crystal & space group & theory & B0 [GPa] \\
\hline
Cr3V & Immm, no. 71 & DFT-PBEsol & 261 \\